Calculated properties

With r2SCAN meta-GGA, we obtain for V7S13 (space group R3) a modulus of elasticity in shear of 35 GPa and a Young's modulus of elasticity of 85 GPa.

Calculations on GaAlB2O6 (space group P21/c) with r2SCAN meta-GGA yield an atomic volume of 8.0 Å³/atom.